Simulation summary

Calculations on neutral antisite Pt on the Mg sublattice in magnesium platinum aluminum silicide (Mg2Pt4AlSi3) (space group P-4m2) (40-atom cell, chemical potentials of the pure elements) with DFT-LDA (remark: doubtful: it includes the strain energy of another functional's geometry) yield a formation energy of 0.84 eV. With HSE06+D3(BJ), we obtain for a nanosheet of AsP (space group P2_1/m) (2-layer slab) an electron affinity of 4.08 eV. Calculations on neutral interstitial O in strontium gold antimonide (SrAu4Sb) (space group F-43m) (24-atom cell, chemical potentials of the pure elements) with hybrid DFT (HSE06) (remark: doubtful: it includes the strain energy of another functional's geometry) yield a formation energy of -0.89 eV. Calculations on Ca2MgCu4 intermetallic (space group I4/mcm) with BEEF-vdW yield a density of states within about 0.4 eV of the Fermi level of 0.472 states/eV per atom. With DFT (r2SCAN), we obtain for neutral antisite Fe on the Ru sublattice in VRuFePt intermetallic (space group Pmmm) (32-atom supercell) (remark: doubtful) a mean outward shift of the defect site's first shell of neighbours of 0.013 Å and a largest shift of a host atom of 0.081 Å. With hybrid DFT (HSE06), we obtain for Al replacing Fe in ferric phosphate (FePO4) (space group C222_1) (on 1 of 4 sublattice sites) (remark: not the ground state) a lattice constant a of 7.382 Å, a lattice constant b of 7.404 Å, a lattice constant c of 7.298 Å, a mean distance from the doped site to its 4 nearest neighbours of 1.736 Å and a change in volume per atom of -1.732 %. Calculations on the (101) surface plane of W2Mo intermetallic (space group I4/mmm) (11.9 Å thick layer) with DFT (PBEsol) yield a density of states within about 0.2 eV of the Fermi level of 0.767 states/eV per atom. With MACE-MPA-0 (machine-learned potential), we obtain for zirconium titanium cobalt sulfide (Zr3Ti3CoS2) (space group P-62m) a shear modulus (Hill average) of 59.98 GPa, a Young's modulus (Hill average) of 159.0 GPa, an elastic constant C11 of 207.4 GPa, an elastic constant C12 of 105.1 GPa, an elastic constant C13 of 127.7 GPa and an elastic constant C33 of 244.9 GPa. Calculations on a nanosheet of Sb6S4Te5 (space group Cm) (1-layer-thick film) with r²SCAN+D3(BJ) yield a mean distance to the nearest neighbour of 2.781 Å, a height between the outermost atoms of 7.371 Å, a lattice constant a of 4.106 Å and a lattice constant b of 21.26 Å. With hybrid DFT (HSE06), we obtain for a (100)-oriented slab of SrAu2Al2 intermetallic (slab thickness of about 9 Å, surface indexed in the ordered cell) a density of states within about 0.2 eV of the Fermi level of 0.488 states/eV per atom. Calculations on a neutral V vacancy in VRu2Zn (space group Fm-3m) (32-atom cell) with hybrid DFT (HSE06) yield a density of states within about 0.4 eV of the Fermi level of 0.646 states/eV per atom. Calculations on the (100) surface plane of In4SbTe3 (space group I4/mmm) (12.3 Å thick layer) with DFT (r2SCAN) yield a mean distance to the nearest neighbour of 3.018 Å, a distance between the film's outermost nuclei of 9.972 Å and a shortest distance between two atoms of 2.934 Å.